Task: estimate the r²SCAN+rVV10 result for the (010) facet of LiBiSnTe₃ (Imm2).
Answer: work function 4.6 eV

Q: What does DFT (r2SCAN) give for the (111) facet of Fe₁₀GaB₃ (Fm3̄m)?
A: The work function is 4.0 eV.

Q: What does DFT (r2SCAN) give for the (110) surface of Ta4GeB (P4/mcc)?
A: The work function is 4.0 eV.

Task: estimate the r²SCAN+rVV10 result for the (112̄) facet of Ba₆SnO₂ (C2/m).
Answer: work function 2.3 eV

Q: What does DFT (r2SCAN) give for the (111) facet of L12 NbRu₃?
A: The work function is 4.7 eV.

Q: What does DFT (PBEsol) give for the (10-12) surface of Zr5Sb3O (P63/mcm)?
A: The work function is 3.7 eV.

Task: estimate the DFT (r2SCAN) result for the (201̄) facet of PrPt₈P₂ (C2/m).
Answer: work function 5.3 eV

Task: estimate the DFT (r2SCAN) result for the (103) facet of Ag₄Zn₃ (I4/mmm).
Answer: work function 4.2 eV

Task: estimate the DFT (r2SCAN) result for the (001) facet of Hf₄PdAg (P4/mmm).
Answer: work function 4.2 eV

Q: What does DFT (r2SCAN) give for the (101) facet of LaNi₅Ge₂ (Immm) (no spin)?
A: The work function is 4.2 eV.

Task: estimate the DFT (r2SCAN) result for the (112̄3) facet of Sc₄ZnAl₃ (R3̄m).
Answer: work function 3.7 eV

Task: estimate the DFT (r2SCAN) result for the (101̄2) facet of TaZn₂ (P6₃/mmc).
Answer: work function 4.2 eV

Q: What does DFT (r2SCAN) give for the (211) facet of Zr₂N (P4₂/mnm)?
A: The work function is 3.1 eV.

Task: estimate the DFT (r2SCAN) result for the (101) facet of CrB-type YGe (Cmcm).
Answer: work function 3.7 eV

Task: estimate the DFT (r2SCAN) result for the (102) facet of ThIr₂Si₂ (P4/nmm).
Answer: work function 4.5 eV

Task: estimate the r²SCAN+rVV10 result for the (401̄) facet of Y₆CN₂ (C2/m).
Answer: work function 3.1 eV